Formula  Space group  System  Method  Remark  Result
elementary step Si<sub>3</sub>H<sub>8</sub>(ads) → SiH<sub>3</sub>SiHSiH<sub>3</sub>(ads) + H(ads) on CO-precovered (5.7 nm⁻²) δ-Ni<sub>2</sub>Si(100) with Ni termination, indexed in the b < a < c setting  -  A = 1.05 nm²  optB88-vdW//rev-vdW-DF2  not checked against measurements; the layer rearranges into a higher form than its reference, and a lower one may exist; it may split as it lands; an adsorbate has partly split  reaction energy (each species adsorbed separately) -0.40 eV
beta-Ga2O3  C2/m  Ge on Ga's site next to Mg on Ga's site, charge +1, spin 1/2, on the Ga site with 4 O at a mean 1.84 Å and the Ga site with 6 O at a mean 2.00 Å, about C1 symmetry, nucleus: Ga with 4 O at 1.82 to 1.91 Å, 3.25 Å from the atom with the most spin  r2SCAN on HSE06 geometries  -  net spin on the atom (in its Voronoi cell) -0.004 electrons
gaseous YCp2(SH)  -  name: bis(cyclopentadienyl)(sulfanyl)yttrium  binary-encounter-Bethe (BEB) theory on G0W0 levels//ωB97X-D3(BJ)  not checked against measurements  electron-impact ionization rate coefficient (Maxwellian electrons, kT = 2 eV) 1.7e-15 m³/s; electron-impact ionization rate coefficient (Maxwellian electrons, kT = 3 eV) 1.1e-14 m³/s; electron-impact ionization rate coefficient (Maxwellian electrons, kT = 5 eV) 5.9e-14 m³/s; electron-impact ionization rate coefficient (Maxwellian electrons, kT = 10 eV) 2.6e-13 m³/s
W(110) with no preadsorbed species  -  band of the skeletal bend at C bonded to three C and Ru (the 3rd highest in wavenumber of 3 such; 2 modes per cell) at the reacting site after the step Ru(dmbd)(CO)3 → Ru(dmbd)(CO)2* + CO* (dmbd = 2,3-dimethylbutadiene), simulation cell of 1.1 nm²  r2SCAN+rVV10  such values missed their lab check in r2SCAN+rVV10; the product may have lower forms  harmonic wavenumber (intensity-weighted mean) 444 cm-1; harmonic wavenumber with D in place of H 383 cm-1